Computed values

With RPBE ΔSCF on r²SCAN+rVV10 geometries, we obtain for a Pt atom (bonded to 5 C, and to O of the surface) of intact adsorbed Pt(MeCp)Me3 on Ru(0001) with one hcp-bound O atom per four top-layer Ru atoms (2×2 periodicity) (adsorbed at an areal density of 0.99/nm²) (remark: its lab check passed, but had no case like this; partly dissociated, with a bond stretched by over 18%; its calibration, in a metal, may not carry over; less sure for a transition metal in a compound) a Pt 4f7/2 core-level binding energy (CLBE, Fermi-level reference, aligned to one measured peak) of 72.88 eV. Calculations on the quadruple Shockley stacking fault (4,4) on (0001) in SiC (P63mc, hexagonal) (4H polytype, Zhdanov notation read towards the Si face, fault repeat distance 60 Å) with TASK on r²SCAN geometries (remark: not checked against measurements) yield a computed bandgap narrowing of 0.554 eV, a ΔE_v relative to the perfect crystal of 0.048 eV and an E_CBM − E_CBM(perfect crystal) of -0.506 eV. Calculations on an interstitial O2 molecule in a-InZnO with In:Zn = 2:1 (at a site beside a void where it rests at charge 0 as a triplet O2 molecule, with O bonded to Zn at 2.20 Å, and O bonded to Zn at 2.22 Å) with HSE06 (relaxed in HSE06) (remark: a learned potential made the glass; not checked against measurements, and a related check on crystals missed; one site in one model; includes a lasting rearrangement of the glass) yield an effective U of the defect of 0.22 eV. Calculations on an F atom (bonded to C; one of 4 alike) of intact adsorbed hexafluoroacetylacetone (enol) on Al2O3(0001) (α phase, clean surface) (adsorbed at an areal density of 0.73/nm²) with r²SCAN ΔSCF on r²SCAN+rVV10 geometries (remark: its lab check passed, but had no case like this; at best metastable, as a reacted form is lower; a bond of the surface opens) yield a BE(F 1s) relative to E_vac of the surface prior to adsorption (single-line experimental calibration) of 694.16 eV. With r²SCAN+rVV10, we obtain for the reaction Ru(tmm)(CO)3 → Ru(tmm)(CO)2* + CO (Ru(tmm)(CO)3 = tricarbonyl(trimethylenemethane)ruthenium) on amorphous InGaZnO4 with 6.9 OH/nm² (surface cell area 1.16 nm²) (remark: not checked against measurements; one patch of a glass that a learned potential made; the slab has a lower form) a final-state energy with products adsorbed, relative to reactants at infinite separation of 0.24 eV, a reaction energy from the separated reactants to the separated products of 0.46 eV and a desorption energy E_des of the gas-phase product of 0.22 eV. Calculations on aqueous [WO2(H3SiO4)(OH)(H2O)2] (distorted octahedral, singlet, ligand bound by 1 O, protonated at O ×3; ligand, in any protonation state: silicate) with B3LYP-D4/C-PCM with no outer waters yield a d(O–H) of the most positively charged hydrogen of 0.971 Å, a zero-point energy of 306.7 kJ/mol and a coordination number of tungsten of 6. Calculations on the transition state of the gas-phase reaction MoOCl4 + HOSiH2OSiH2OH → Mo(OSiH2OSiH2OH)(OH)Cl4 (singlet path; second reactant: a molecular model of a pair of neighbouring silanols; surface modeled: silica) with ωB97X-V yield an imaginary frequency ν‡ (absolute value) of 1159 1/cm and a sum of Hirshfeld charges on the atoms of the first reactant of 0.10 e. With PBEsol ΔSCF on r²SCAN+rVV10 geometries, we obtain for a C atom (in C4H10Ga; bonded to 3 H and C; one of 2 alike) of reacted GaEt3 (split into C4H10Ga (on Co) and C2H5 (on Co)) on clean Co(0001) surface (adsorbed at an areal density of 1.19/nm²) (remark: not checked against measurements; other products may be lower) a ΔBE (C 1s, adsorbate-free surface WF added) vs. C bonded to 3 H and C in TEGa gas of -0.89 eV. With HSE06-D3//r²SCAN+rVV10, we obtain for NH3 adsorbed on bare amorphous HfO2 (coverage 0.84 per nm², intact) (remark: not checked against measurements; one small patch, and a learned potential made the glass) an adsorption energy (negative if bound) of -1.85 eV. Calculations on adsorbed cyclo-C(CH2CH3)CH2CH2CHCH on the (110) surface of molybdenum with RPBE//rev-vdW-DF2 (remark: the same calculation in rev-vdW-DF2 missed its lab check) yield an E_form using CH4 gas and H2 gas as references of 7.08 eV. With RPBE-D3//r²SCAN+rVV10, we obtain for SF4(ads) on β-Si3N4(0001), surface termination 6.0 NH2/nm² + 6.0 NH/nm² (molecular adsorbate, areal density 0.67 nm⁻²) (remark: not checked against measurements) an adsorption energy (negative if bound) of -0.68 eV. Calculations on the reaction O-H* + HfCl4 → O-HfCl3* + HCl at a full inhibitor layer of aniline (bound by aniline + OH* → C6H6N* + H2O; 2.7 per nm²), less one molecule per cell, on amorphous MoO3 with 4.1 OH per nm² (a model of molybdenum's native oxide) (1.46 nm² cell, gas at 10 Pa) with transition-state theory on rev-vdW-DF2//r²SCAN+rVV10 (remark: not checked against measurements; from a constrained structure, not a true saddle; one patch of a glass that a learned potential made; with estimated vibrations) yield an Arrhenius activation energy of the reaction from the adsorbed state at 250 °C of 0.49 eV, a log k (base 10, k in s⁻¹) for the surface reaction from the adsorbed state at 250 °C of 8.4 and a log10 γ (γ = reaction probability per collision) at 250 °C of 0.0.